crystal	symmetry	method	distance to the next valence band [eV]
K3NdP2S8	P21/c	r2SCAN+rVV10	0.00
C₉H₁₃ClNO₂P	P-1	r2SCAN+rVV10	0.10
TlAlSn₂F₈	P-1	r2SCAN meta-GGA	0.87
AgBiOS	Pcca	r2SCAN meta-GGA	0.12
SrAlGeH	P3m1	r2SCAN meta-GGA	0.03
AgIn₅Se₈	P-42m	r2SCAN+rVV10	0.00
LiAgMgCl4	Imma	r2SCAN meta-GGA	0.03
LiAgTiF₆	P-31c	r2SCAN meta-GGA	0.00
Ra₂SnO₄	I4/mmm	r2SCAN meta-GGA	0.36
C18H16N6	P21/c	r2SCAN+rVV10	0.00
C₁₂H₁₄N₄	P-1	r2SCAN+rVV10	0.11
Rb₃TeS₂	P-62m	r2SCAN+rVV10	0.00
C₁₂H₂₁NO₃S	P2₁	r2SCAN+rVV10	0.00
C16H8F4I2N2O2	P-1	r2SCAN+rVV10	0.55
pseudowollastonite-type SrGeO₃	C2/c	r2SCAN meta-GGA	0.00
CaLaB₅O₁₀	P2₁/c	r2SCAN meta-GGA	0.00